{"formula": "B₂GeSnV₄", "sg": "P6̄m2", "xc": "DFT-PBEsol", "frequency of the lowest Γ-point optical mode (negative values denote imaginary frequencies) [cm^-1]": 90.39, "ρph(300 K) in the ab plane [uOhm cm]": 25.67, "c-axis ρe-ph at 300 K [uOhm cm]": 37.50, "λep": 0.381, "average distance an electron travels between collisions at 300 K [nm]": 5.402}
{"formula": "LaSnZn", "sg": "I4/mmm", "case": "on the lattice of MgLaSn", "xc": "AM05", "computed band gap Eg [eV]": 0.00}